Simulation summary

With PBEsol on rescaled r2SCAN geometries, we obtain for a free-standing 0.73 nm thick (111) film of cubic Mo (No. 229) (8 atomic planes, ordered array of 5.8 N adatoms per nm² on the upper surface, at 300 K, current flow in the [1-21] direction) (remark: not checked against measurements) a ballistic conductance per width of 4.13 G₀/nm, a ballistic conductance per cross-sectional area of 0.443 ×10¹⁵ S/m², a ratio to the bulk's ballistic conductance per area of 0.346, a ratio to the bulk's conductivity (at the same constant relaxation time) of 0.109 and a ratio to the clean film's ballistic conductance (along the same crystal direction) of 0.579.
Calculations on the gas-phase dissociative electron attachment e⁻ + Ir(CO)2(NO) → Ir(CO)(NO)⁻ + CO with r2SCAN-D4//ωB97X-D3(BJ) (remark: not checked against measurements) yield a thermochemical threshold energy at 0 K of 0.19 eV.
Calculations on a substitutional Mn atom in diamond (C) (ground-state configuration in each charge state) with DD-r2SCAN yield a transition level above valence band (+1/0) of 1.61 eV, a pressure coefficient of the transition level's height above the valence band (+1/0) of -1 meV/GPa and a pressure coefficient of the transition level's depth below the conduction band (+1/0) of 6 meV/GPa.
With transition-state theory on r2SCAN+rVV10, we obtain for MoCl5 adsorbed on a full inhibitor layer of acetic acid (bound by AcOH → C2H3O2* + H*; 3.2 per nm²) on clean C54-TiSi2(001) (1.57 nm² surface unit cell) (remark: not checked against measurements; the slab has a lower form; with estimated vibrations) a Arrhenius activation energy of molecular desorption (400 °C) of 1.68 eV, a log10 of the prefactor of molecular desorption in s⁻¹ (400 °C) of 19.4, a log10 of the rate constant of molecular desorption in s⁻¹ (250 °C) of 3.2, a log10 of the rate constant of molecular desorption in s⁻¹ (400 °C) of 6.8 and a log10 of the rate constant of molecular desorption in s⁻¹ (550 °C) of 9.1.